B at the (10$\bar{1}$1)[1$\bar{2}$10] symmetric tilt grain boundary of hcp Ru, replacing the most tightly squeezed ruthenium atom, one solute atom for every 0.66 nm² / r²SCAN (remark: this method missed its lab check) / solute segregation energy, referenced to an interstitial site in bulk Ru (negative values favour segregation): -0.14 eV